DFT results

HSE06 hybrid DFT predicts that the (110) surface plane of orthorhombic titanium nickel silicide (Ti2Ni3Si4) (Cmce) (film thickness 7.0 Å) (remark: doubtful: it includes the strain energy of another functional's geometry) has an E_surf of 2.00 J m⁻².

MACE-MPA-0 (machine-learned potential) gives the (10-11) surface plane of rhombohedral cobalt germanide (Co3Ge2) (R-3m) (film thickness 12.5 Å) an E_surf of 1.43 J m⁻².

DFT (PBEsol) predicts that the (100) surface plane of monoclinic AuAg5Zn6 intermetallic (C2/m) (film thickness 6.8 Å) has an E_surf of 1.00 J m⁻².

HSE06 hybrid DFT gives the (11-20) surface plane of rhombohedral lanthanum yttrium selenide (LaY4Se5) (R-3m) (film thickness 4.0 Å) (remark: doubtful: it includes the strain energy of another functional's geometry) an E_surf of 0.88 J m⁻².

CHGNet 0.3.0 (machine-learned potential) predicts that the (11-20) trigonal AlInAsSb surface (P3m1) (film thickness 6.5 Å) has an E_surf of 0.22 J m⁻².

PET-OMat-S+D3(BJ) (machine-learned potential) predicts that the (111) surface plane of cubic scandium chromium hydride (Sc2CrH6) (Fm-3m) (film thickness 3.7 Å) has an E_surf of 1.29 J m⁻².

HSE06 hybrid DFT predicts that the (100) surface plane of monoclinic Ag3Al intermetallic (C2/m) (film thickness 4.0 Å) (remark: doubtful: it includes the strain energy of another functional's geometry) has an E_surf of 0.90 J m⁻².

PET-OMat-S (machine-learned potential) predicts that the (100) surface of Sr5SSe4 (I4/mmm) (6.5 Å film) has an E_surf of 0.76 J m⁻².

DFT (PBEsol) predicts that the (10-11) surface plane of rhombohedral Fe3Ga2 intermetallic (R-3m) (film thickness 12.5 Å) has an E_surf of 1.93 J m⁻².

PET-OMat-S (machine-learned potential) predicts that the (111) surface plane of cubic rubidium manganese iodide (Rb2MnI6) (Fm-3m) (film thickness 6.4 Å) has an E_surf of 0.03 J m⁻².

r2SCAN meta-GGA predicts that the (10-10) surface plane of hexagonal titanium silicide (Ti2Si) (P63/mmc) (film thickness 7.6 Å) has an E_surf of 2.45 J m⁻².

DFT (PBEsol) predicts that the (110) surface of YMnAu4 (P4/mmm) (5.0 Å film) has an E_surf of 1.01 J m⁻².

DFT (PBEsol) predicts that the (100) surface of MgAg2Cu (I-4m2) (9.8 Å film) has an E_surf of 1.18 J m⁻².

BEEF-vdW predicts that the (100) surface plane of tetragonal Ti2Co2Pd intermetallic (P4/mbm) (film thickness 6.7 Å) (remark: doubtful: it includes the strain energy of another functional's geometry) has an E_surf of 2.09 J m⁻².

DFT (PBEsol) predicts that the (110) surface plane of orthorhombic silver indium hafnium sulfide (AgInHfS3) (Cmcm) (film thickness 7.0 Å) has an E_surf of 0.52 J m⁻².

r2SCAN meta-GGA predicts that the (11-20) surface plane of trigonal LaYZn2In2 intermetallic (P-3m1) (film thickness 7.0 Å) has an E_surf of 1.19 J m⁻².

r²SCAN+SOC gives the (110) surface plane of tetragonal Y2IrIn intermetallic (P4/mmm) (film thickness 12.1 Å) (remark: doubtful: it includes the strain energy of another functional's geometry) an E_surf of 1.07 J m⁻².

DFT (PBEsol) predicts that the (11-20) surface of SrPuO4 (R-3m) (3.9 Å film) has an E_surf of 0.55 J m⁻².

r2SCAN meta-GGA gives the (11-20) surface plane of rhombohedral hafnium platinum nickel silicide (Hf2PtNiSi2) (R3m) (film thickness 4.2 Å) an E_surf of 2.21 J m⁻².

TM predicts that the (11-20) surface plane of rhombohedral Ba2Pt intermetallic (R-3m) (film thickness 11.3 Å) (remark: doubtful: it includes the strain energy of another functional's geometry) has an E_surf of 0.59 J m⁻².

r2SCAN meta-GGA gives the (001) surface plane of tetragonal ytterbium nickel arsenide (YbNi4As2) (P42/mnm) (film thickness 9.2 Å) an E_surf of 1.66 J m⁻².

r²SCAN+rVV10 gives the (001) surface plane of monoclinic magnesium manganese fluoride (MgMnF4) (C2/c) (film thickness 7.3 Å) (remark: doubtful: it includes the strain energy of another functional's geometry) an E_surf of 0.79 J m⁻².

PET-OMat-S (machine-learned potential) gives the (10-10) surface plane of trigonal CoPtCu4 intermetallic (P-3m1) (film thickness 13.5 Å) an E_surf of 1.56 J m⁻².

r²SCAN+SOC predicts that the (110) surface of antifluorite Rb2O (Fm-3m) (14.2 Å film) has an E_surf of 0.30 J m⁻².

HSE06 hybrid DFT predicts that the (110) chalcopyrite ZnGeN2 surface (film thickness 6.4 Å) has an E_surf of 1.85 J m⁻².

r2SCAN meta-GGA predicts that the (100) surface plane of tetragonal potassium calcium arsenide (KCaAs) (P4/nmm) (film thickness 7.6 Å) has an E_surf of 0.56 J m⁻².

PET-MAD-S 1.6+D3(BJ) (machine-learned potential) gives the (010) surface of InGaPSb (Cm) (8.5 Å film) an E_surf of 0.65 J m⁻².

DFT-LDA gives the (100) orthorhombic NiSbAs surface (Pmn21) (film thickness 9.3 Å) an E_surf of 1.24 J m⁻².

SevenNet-0 (machine-learned potential) gives the (110) surface plane of tetragonal Ti3Pt5 intermetallic (P4/mmm) (film thickness 7.0 Å) an E_surf of 1.05 J m⁻².

mBEEF predicts that the (100) surface plane of orthorhombic CaZn2GaAl intermetallic (Imm2) (film thickness 12.2 Å) (remark: doubtful: it includes the strain energy of another functional's geometry) has an E_surf of 1.09 J m⁻².

DFT (PBEsol) predicts that the (11-20) surface of AuSn2Bi (R3m) (8.5 Å film) has an E_surf of 0.47 J m⁻².

PBEsol+U predicts that the (010) surface of CuSnSbSe3 (P21/m) (10.0 Å film) (remark: doubtful: it includes the strain energy of another functional's geometry) has an E_surf of 0.38 J m⁻².